Calculated properties

Ca4Bi6O13 in Amm2; HSE06; mean atomic volume: 16.4 A^3/atom
RuPb2 in I4/mcm; r2SCAN+SOC; mean atomic volume: 21.7 A^3/atom
CdI2-type hafnium disulfide, pressure: 4 GPa; optB88-vdW; mean atomic volume: 20.5 A^3/atom
Sr2CaCu in P4mm; r2SCAN; mean atomic volume: 36.9 A^3/atom
LN-type zinc metastannate, +1.5% uniaxial strain parallel to [1-100]; PBEsol; mean atomic volume: 11.3 A^3/atom
Cs2AuF in R-3m; r2SCAN; mean atomic volume: 35.6 A^3/atom
BeCdSe2 in P-4m2; PET-MAD-S 1.6+D3(BJ) (machine-learned potential); mean atomic volume: 22.0 A^3/atom
LaY4Ag in P4/mmm; optB86b-vdW; mean atomic volume: 29.5 A^3/atom
Na2InGaSe4 in I-42m; TM; mean atomic volume: 28.0 A^3/atom
BeMgZn2S4 in P-42m, -1.5% biaxial strain in the (100) plane; r2SCAN; mean atomic volume: 18.6 A^3/atom
Fe3Co4Ge in P4/mmm, pressure: 8 GPa; HSE06; mean atomic volume: 11.3 A^3/atom
SrNiSeO6 in P312, at 2 GPa; PET-MAD-S 1.6 (machine-learned potential); mean atomic volume: 12.1 A^3/atom